First-principles data

alpha-quartz silica (P3221), P_{Si}-V_{O}, spin magnetic moments of 1 and 0 μB in charge states +2 and +1, respectively, metastable in charge state +1 by r2SCAN (remark: from an extrapolated curve; such values missed their lab check) -> reorganisation energy λ for q = +2, starting at the q = +1 equilibrium geometry 1.66 eV, mean number of phonons emitted (Huang–Rhys factor) on relaxing in charge state +2 from the charge +1 geometry 32
dihafnium silicide (Hf2Si) (I4/mcm), Si_Hf–V_Hf defect complex by r2SCAN (remark: not checked against measurements; a lower path may exist) -> migration volume in the basal plane 3.8 Å³, Vineyard attempt frequency in the basal plane 8.9 THz, absolute value of the imaginary vibrational frequency at the transition state for diffusion within the basal plane 0.8 THz
PCl3 adsorbed on a bare NiAl(110) slab, molecularly adsorbed at 1.08 per nm² by r2SCAN+rVV10 (remark: at best metastable, as a reacted form is lower in r2SCAN+rVV10) -> adsorption-induced deformation energy of the surface 0.23 eV, deformation energy of the adsorbate 0.03 eV, interaction energy of the deformed adsorbate and surface -1.57 eV, change in nonlocal dispersion energy on adsorption -0.39 eV, ZPE change on adsorption 0.02 eV, top harmonic vibrational wavenumber of the adsorbate 482 cm^-1
Sc-doped wurtzite GaN with Sc on 16.7% of cation sites, confined to alternate (0001) planes, free of stress, Ga40Sc8N48 per cell, easiest unconstrained route found for 180° polarization switching in 48 formula units by LDA (remark: not checked against measurements) -> ferroelectric switching energy barrier 102.5 meV per formula unit
one Ta atom on free-standing pristine monolayer 1T-TiS2, where it lands by r2SCAN+rVV10 (remark: the spin state depends on the k-mesh) -> Hirshfeld magnetic moment of Ta 0.47 μ_B, spin moment of the whole cell (N↑ − N↓) 0 μ_B
amorphous ternary oxide containing indium and zinc in a mole ratio of 1 to 5, Zn atom (bonded to 4 O at 2.01 to 2.04 Å), melt-quench model no. 1, without defects by LAK on r2SCAN geometries (remark: such values missed their lab check; a learned potential made the glass) -> ⁶⁷Zn quadrupolar coupling constant C_Q -15.1 MHz
m-hafnium oxide, Al_{Hf}-N_{O}, charge +1, spin 1/2, on the O site with 3 Hf at a mean 2.08 Å, about C1 symmetry, nucleus: O with 1 N at 1.37 Å and 2 Hf at 2.06 to 2.18 Å, 1.37 Å from the atom with the most spin by HSE06 (remark: this charge is never the stable one) -> site-projected net spin of p character (PAW sphere) 0.125 electrons
the gas-phase reaction SiH3F → SiH2F + H by RPBE//PBE0-D3(BJ) (remark: not checked against measurements) -> ΔHr(T = 298 K) 359.4 kJ mol⁻¹
4H-silicon carbide (P63mc), P_{Si}-H_{i}, 4H polytype, charge +1, spin 1/2, on the hexagonal site of Si, about C3v symmetry, nucleus: C with 1 H at 1.09 Å and 3 Si at 1.86 Å, 2.84 Å from the atom with the most spin by DD-PBE0 on HSE06 geometries (remark: this charge is never the stable one) -> ¹³C Fermi contact term a 23.8 MHz, ¹³C anisotropic hyperfine parameter b (A∥ = a + 2b) 6.56 MHz, site spin magnetisation (Voronoi-cell integration) 0.045 electrons
polar orthorhombic (Pca21) HfO2 with Sc on 6.25% of the cation sites and compensating vacancies on 1.56% of the O sites, (111) film at +2% biaxial strain, one quasi-random Hf30Sc2O63 cell by r2SCAN+rVV10 -> average Z*_Born(Sc) 3.90 e, average Z*_Born(Hf) 5.17 e, average Z*_Born(O) -2.59 e
Heusler GaCu2Sc, at the r2SCAN equilibrium geometry by r2SCAN with spin–orbit coupling + Boltzmann transport with a constant relaxation time (remark: the same calculation in r2SCAN missed its lab check on Hall coefficients for a constant mean free path) -> weak-field ordinary Hall coefficient at 295 K 0.103 ×10⁻¹⁰ m³/C
B2H6/NH-terminated TiN(111), NH filling the next N layer, molecularly adsorbed at 1.08 per nm² by vdW-DF2 (remark: not checked against measurements; an idealized termination) -> E_ads (negative for stable adsorption) -0.27 eV
clean GaP(110), reaction Al(CH3)3(g) → Al(CH3)2* + CH3* (dissociative adsorption; Al(CH3)2 goes to the P atom and CH3 to the Ga atom) at two bonded surface atoms (bare Ga and bare P), 1.25 nm² cell by rev-vdW-DF2//r2SCAN+rVV10 (remark: r2SCAN+rVV10 missed its lab check on barriers) -> ΔE‡ relative to the adsorbed reactants 0.07 eV, barrier height measured from the separated reactants -1.07 eV, activation barrier for the reverse reaction 0.28 eV, overall Ea (max. rise from any state to a later state) 0.07 eV
hcp titanium, diffusion of titanium-site silver via titanium vacancies, path: the lowest for long-range travel within one plane by PBEsol (remark: a rival form or path lies close; this method missed its lab check) -> minimum eigenvalue of ΔPij = Pij(saddle) − ⟨Pij(ground state)⟩, averaged over orientations, P being the elastic dipole tensor (positive for expansion) -4.5 eV, intermediate principal component of the activation elastic dipole, saddle point minus orientation-averaged ground state (positive if it expands the crystal) -1.0 eV, maximum eigenvalue of the elastic dipole difference P_saddle − ⟨Pgs⟩, with ⟨ ⟩ the average over orientations (positive = expansive) 7.1 eV
gas-phase protolysis Si(CH3)3(N(CH3)2) + HCOOH → Si(CH3)3(OCHO) + HN(CH3)2 by ωB97X-D3(BJ) -> ΔS_rxn at 298 K and 1 bar 0.7 J/(mol K), change in zero-point energy on reaction 1.9 kJ mol⁻¹
Cu substituting for Al at the metastable form of the coincidence interface of Al-terminated θ-CuAl2(001) with N-terminated WC-type TaN(0001), Γ = 1/1.08 nm⁻² (antisite atoms), 3:15 surface-cell registry, azimuthal rotation 15°, TaN strained 0.1% and -3.7% by RPBE (remark: not checked against measurements; an idealized interface, with no sites tried inside the TaN; the clean interface may be only metastable; a lower structure may exist) -> solute segregation energy to the energetically preferred site from a substitutional site in bulk CuAl2 (negative if bound) -0.70 eV
clean β-Ga2O3(010) surface, surface Ga atom (bonded to 3 O, and to Cl of the adsorbate; 0.1 Å below the adsorbate-free surface's top heavy atom; one of 2 alike) beside the adsorbed product of the step HfCl4 → HfCl3* + Cl*, surface coverage 0.73 nm⁻² by HSE06 ΔSCF on r2SCAN+rVV10 geometries (remark: its lab check passed, but had no case like this; the surface is metastable, as it has a lower form; the product may have lower forms) -> XPS chemical shift of Ga 2p3/2 from the substrate component 0.66 eV
Pca2_1 ZrO2 (111) slab in vacuum (5 cation layers), polarized along c, with OH⁻ and H⁺ bound to the positive and negative surfaces respectively, each at a coverage of 2 per 46 Å² by r2SCAN+rVV10 (remark: not checked against measurements; includes the effect of the field from its faces' net charge) -> surface excess energy per unit area relative to the parent crystal and gaseous H2O at 0 K, averaged over both sides 0.867 J/m², relative energy ΔE taking the bulk m-phase (P21/c) and isolated H2O at 0 K as zero 282.5 meV per cation, H2O adsorption energy per pair of charges placed on the faces, relative to the clean slab (negative if exothermic) -2.060 eV
polar Pca2₁ phase of ZrO2 with 18.8 cat.% Sc and compensating vacancies on 4.69% of O sites, zero stress, single Zr26Sc6O61 SQS, single domain, axis 1 ∥ long axis, axis 3 ∥ P (fluorite reference) by r2SCAN (remark: not checked against measurements; a more distorted form of the stress-free polar phase is lower; functionals disagree widely) -> piezoelectric coefficient e33 -0.09 C/m2
CHCHCHCHCH adsorbed on Si-terminated MnP-type RhSi(011) (axes b < a < c) by rev-vdW-DF2 -> Bader charge on the adsorbate (net) -2.00 e, work function change upon adsorption at one adsorbate per 1.58 nm² -0.39 eV, top harmonic vibrational frequency of the adsorbed species 3042 cm^-1
conversion of surface-bound cyclo[C(CHCH2)CHCHCHCH] to cyclo[C(CHCH)CHCHCHCH] by O adatoms, with OH* as co-product, on Mo(110) by r2SCAN+rVV10//rev-vdW-DF2 (remark: the same calculation in rev-vdW-DF2 missed its lab check) -> reaction barrier referenced to the separately adsorbed reactants 1.39 eV
otherwise H-covered Si(001)-2×1, band of the symmetric Si-H stretch of SiH2 bonded to Cl and Si (one mode per cell) at the reacting site after the step SiH2Cl2(g) → SiH2Cl* + Cl* (at the two atoms of one dimer (bare Si and bare Si)), 2.4 nm² cell by r2SCAN+rVV10 (remark: the product may have lower forms) -> mean internuclear distance r of the bonds taking part in the stretch 1.484 Å, bond-parallel Cartesian force constant k∥ between the two bonded atoms 16.8 eV/Å²
gas-phase dissociation SnHMe⁻ → SnH⁻ + CH3 by ωB97M-V//ωB97X-D3(BJ) (remark: not checked against measurements) -> dissociation energy at 0 K 2.13 eV
reaction SnOCl(g) + e⁻ → SnCl⁻(g) + O(g) by CCSD(T)//ωB97X-D3(BJ) (remark: not checked against measurements) -> Eth (thermochemical, 0 K) 1.98 eV